Simulation summary

Sr<sub>5</sub>Y<sub>2</sub>Pd<sub>17</sub> (Cmm2); DFT-r2SCAN; net magnetic moment μ 0.00 Bohr magnetons per atom
GdZn7Ni12O31F (Cm); r2SCAN+U (remark: the magnetic order is undecided); net magnetic moment μ 0.17 Bohr magnetons per atom
Ti<sub>4</sub>AlB<sub>5</sub> (Cmcm); DFT (LDA); net magnetic moment μ 0.00 Bohr magnetons per atom
Mn<sub>3</sub>FeCo<sub>4</sub>As<sub>2</sub> (I4/mmm); DFT-r2SCAN; net magnetic moment μ 0.00 Bohr magnetons per atom
Co<sub>7</sub>Ge<sub>2</sub> (P-3m1); DFT-r2SCAN; net magnetic moment μ 1.23 Bohr magnetons per atom
La<sub>7</sub>GaN<sub>4</sub> (P4/mmm); DFT-r2SCAN; net magnetic moment μ 0.00 Bohr magnetons per atom
Ba16AcSn15O47F (P1); B3LYP; net magnetic moment μ 0.00 Bohr magnetons per atom
TaO(PO<sub>4</sub>) (Pnma); DFT-r2SCAN; net magnetic moment μ 0.00 Bohr magnetons per atom
CuIn<sub>2</sub>AsTe<sub>2</sub> (I-4m2); r2SCAN+rVV10; net magnetic moment μ 0.00 Bohr magnetons per atom
Zn<sub>2</sub>PtRu<sub>3</sub>O<sub>12</sub> (Cmmm); DFT-r2SCAN; net magnetic moment μ 0.00 Bohr magnetons per atom
NiRhCu2ZnAl3 (R3m); DFT-r2SCAN; net magnetic moment μ 0.00 Bohr magnetons per atom
Si<sub>2</sub>As<sub>2</sub>O<sub>7</sub> (P-1); r2SCAN+rVV10; net magnetic moment μ 0.00 Bohr magnetons per atom